{"formula": "YPuTe2", "sg": "R-3m", "xc": "r2SCAN+rVV10", "cell volume per atom [A^3/atom]": 30.1}
{"formula": "AgAuIn2Se4", "sg": "I-42m", "xc": "r2SCAN+rVV10", "cell volume per atom [A^3/atom]": 27.4}
{"formula": "BaPdZnSn2", "sg": "I-4m2", "xc": "r2SCAN", "cell volume per atom [A^3/atom]": 25.3}
{"formula": "lead zinc neptunium sulfide (Pb2ZnNpS5)", "sg": "Cmc21", "xc": "r2SCAN", "cell volume per atom [A^3/atom]": 24.3}
{"formula": "Co6MgAs2P2", "sg": "Amm2", "xc": "r2SCAN", "cell volume per atom [A^3/atom]": 11.9}
{"formula": "HfIn2I4Br2", "sg": "C2/m", "xc": "r2SCAN+rVV10", "cell volume per atom [A^3/atom]": 36.3}
{"formula": "ordered ZrNiCuIn0.5Al0.5", "sg": "P-4m2", "xc": "r2SCAN", "cell volume per atom [A^3/atom]": 15.1}
{"formula": "Zr-Ti-In compound ZrTi2In", "sg": "P4/mmm", "xc": "r2SCAN", "cell volume per atom [A^3/atom]": 19.8}
{"formula": "NpCu2CeO2Se2", "sg": "P4mm", "xc": "r2SCAN", "cell volume per atom [A^3/atom]": 17.4}
{"formula": "strontium aluminum silicide (Sr5Al5Si)", "sg": "P-6m2", "xc": "r2SCAN", "cell volume per atom [A^3/atom]": 27.9}
{"formula": "Ti-Mn-Fe compound Ti5MnFe6", "sg": "Immm", "xc": "r2SCAN", "cell volume per atom [A^3/atom]": 13.4}
{"formula": "Na2Se2O7", "sg": "P-1", "xc": "r2SCAN", "cell volume per atom [A^3/atom]": 14.0}
{"formula": "palladium tin arsenide (Pd2SnAs)", "sg": "P21/c", "xc": "r2SCAN", "cell volume per atom [A^3/atom]": 18.4}
{"formula": "cesium cerium indium chloride (CsCeIn2Cl6)", "sg": "R3", "xc": "r2SCAN+U", "cell volume per atom [A^3/atom]": 37.0}
{"formula": "potassium barium arsenide (KBaAs)", "sg": "P63/mmc", "xc": "r2SCAN+rVV10", "cell volume per atom [A^3/atom]": 32.8}
{"formula": "BaGe3", "sg": "P63/mmc", "xc": "r2SCAN", "cell volume per atom [A^3/atom]": 26.1}